DFT results

Crystal; Space group; System; Theory; Remark; Result; expt.
ordered Hf0.5Zr0.5N; P-6m2; -1.6% (0001) biaxial strain; DFT-LDA; -; "density of states within about 0.2 eV of the Fermi level 0.265 states/eV per atom; energy relative to the unstrained cell 12.28 meV/atom; mean in-plane stress, positive in tension -10.51 GPa"; -
TiS; P-6m2; -; DFT (PBEsol); doubtful; density of states within about 0.2 eV of the Fermi level 0.201 states/eV per atom; -
VMoS2Se2; P-6m2; at 4.5 GPa; DFT (PBE); -; "density of states within about 0.2 eV of the Fermi level 0.294 states/eV per atom; spin polarisation near the Fermi level -10.39 %; largest spin moment on one atom 0.675 μB"; -
Sn2In3; C2/m; -; DFT-LDA; -; density of states within about 0.2 eV of the Fermi level 0.484 states/eV per atom; -
hexagonal close-packed platinum; -; -; r2SCAN meta-GGA; -; "density of states within about 0.2 eV of the Fermi level 1.687 states/eV per atom; mean Fermi velocity 4.159 10⁵ m/s; energy relative to the fcc structure 58.07 meV/atom"; -
CoPtAl2; Pmc21; on the lattice of CoNiAl2; r2SCAN meta-GGA; -; density of states within about 0.2 eV of the Fermi level 0.509 states/eV per atom; -
KNaTa2S6; P4/mmm; at 8 GPa; DFT-LDA; doubtful; density of states within about 0.2 eV of the Fermi level 0.293 states/eV per atom; -
CdPd2La2; P4/mbm; -; PBE+SOC; doubtful; density of states within about 0.2 eV of the Fermi level 0.702 states/eV per atom; -
Ti4CN3; R-3m; -4.5% (0001) biaxial strain; r2SCAN meta-GGA; -; density of states within about 0.2 eV of the Fermi level 0.331 states/eV per atom; -
W3TaSi5; Cm; -; LDA (VWN); -; density of states within about 0.2 eV of the Fermi level 0.379 states/eV per atom; -
InAg2Au; Fm-3m; under an applied pressure of 3 GPa; DFT (PBEsol); -; "density of states within about 0.2 eV of the Fermi level 0.273 states/eV per atom; mean Fermi velocity 13.10 10⁵ m/s"; -
Ag3In; Fm-3m; -; WC; -; density of states within about 0.2 eV of the Fermi level 0.264 states/eV per atom; -
Mo2Nb; P-3m1; +3.6% (0001) biaxial strain; DFT (PBEsol); -; "density of states within about 0.2 eV of the Fermi level 0.575 states/eV per atom; mean Fermi velocity 7.350 10⁵ m/s; energy relative to the unstrained cell 39.65 meV/atom; mean in-plane stress, positive in tension 10.91 GPa"; -
ordered ReS0.5Se1.5; -; freestanding sheet; RPBE; -; density of states within about 0.2 eV of the Fermi level 0.238 states/eV per atom; -
divanadium hydride; C2/m; +1.5% (001) biaxial strain; DFT (PBE); -; "density of states within about 0.2 eV of the Fermi level 0.731 states/eV per atom; mean Fermi velocity 3.301 10⁵ m/s; energy relative to the unstrained cell 3.226 meV/atom; mean in-plane stress, positive in tension 4.030 GPa"; -
AlNb2C MAX phase; -; -0.8% (11-20) biaxial strain; DFT (PBEsol); -; "density of states within about 0.2 eV of the Fermi level 0.386 states/eV per atom; energy relative to the unstrained cell 2.133 meV/atom; mean in-plane stress, positive in tension -2.961 GPa"; -
MoTaS4; P-6m2; +1% (0001) biaxial strain; r2SCAN+D3(BJ)-ATM; -; "density of states within about 0.2 eV of the Fermi level 0.380 states/eV per atom; energy relative to the unstrained cell 3.233 meV/atom; mean in-plane stress, positive in tension 2.702 GPa"; -
vanadium aluminum carbide MAX phase; P6_3/mmc; +1% (0001) biaxial strain; DFT (PBEsol); -; "density of states within about 0.2 eV of the Fermi level 0.559 states/eV per atom; energy relative to the unstrained cell 2.246 meV/atom; mean in-plane stress, positive in tension 3.524 GPa"; -
Mg2GeZnS4; P4mm; -; optB88-vdW; -; density of states within about 0.2 eV of the Fermi level 0.049 states/eV per atom; -
HfVSi2; P2_1/m; -; PBE+rVV10L; -; density of states within about 0.2 eV of the Fermi level 0.588 states/eV per atom; -
L10 FeNi; P4/mmm; -3% uniaxial strain along [110]; DFT (PBEsol); -; "density of states within about 0.2 eV of the Fermi level 0.636 states/eV per atom; mean Fermi velocity 4.495 10⁵ m/s; spin polarisation near the Fermi level -24.59 %; largest spin moment on one atom 2.499 μB; energy relative to the unstrained cell 3.711 meV/atom; uniaxial stress, positive in tension -3.646 GPa"; unstrained Fe0.5Ni0.5 (alloy, Fm-3m): ordered moment = 2.6 μB (for Fe, neutron diffraction and magnetometry)
GaCu2N2I; I-4m2; -; DFT (PBE); -; density of states within about 0.2 eV of the Fermi level 0.376 states/eV per atom; -
BiP6; C2/m; -; r2SCAN meta-GGA; -; density of states within about 0.2 eV of the Fermi level 0.381 states/eV per atom; -
face-centered cubic gold; -; -; DFT (PBEsol); -; "density of states within about 0.2 eV of the Fermi level 0.283 states/eV per atom; mean Fermi velocity 13.39 10⁵ m/s; shear modulus (Hill average) 24.74 GPa; Young's modulus (Hill average) 70.90 GPa; elastic constant C11 194.5 GPa; elastic constant C12 167.0 GPa"; shear modulus = 28 GPa (fcc, polycrystal), Young's modulus = 80 GPa (fcc, 298 K), C11 = 186 GPa (single crystal, 298 K, adiabatic), C12 = 163.8 GPa (single crystal)
hexagonal close-packed aluminum; -; -; rSCAN; -; "density of states within about 0.2 eV of the Fermi level 0.384 states/eV per atom; mean Fermi velocity 15.33 10⁵ m/s"; -
Nb3N2; R-3m; -; DFT (PBE); -; density of states within about 0.2 eV of the Fermi level 0.451 states/eV per atom; -
NiCoCaAs2; I-4m2; -2% (110) biaxial strain; DFT-LDA; -; "density of states within about 0.2 eV of the Fermi level 0.838 states/eV per atom; spin polarisation near the Fermi level -14.25 %; largest spin moment on one atom 0.290 μB"; -
TiCoNiSi6; P3m1; +2% uniaxial strain along [11-20]; r2SCAN meta-GGA; -; density of states within about 0.2 eV of the Fermi level 0.242 states/eV per atom; -
Pt6ZrHfB; P4mm; -; DFT-LDA; -; density of states within about 0.2 eV of the Fermi level 0.304 states/eV per atom; -
Ni3Sn-type Mg0.75Cd0.25; -; -; PBE+SOC; doubtful; density of states within about 0.2 eV of the Fermi level 0.313 states/eV per atom; -
breithauptite (NiSb); P63/mmc; -; r2SCAN meta-GGA; -; "density of states within about 0.2 eV of the Fermi level 0.452 states/eV per atom; mean Fermi velocity 6.592 10⁵ m/s"; -
ordered Si0.5Ge0.5; P6_3/mmc; -; vdW-DF-C09; -; "density of states within about 0.2 eV of the Fermi level 0.357 states/eV per atom; mean Fermi velocity 11.81 10⁵ m/s"; -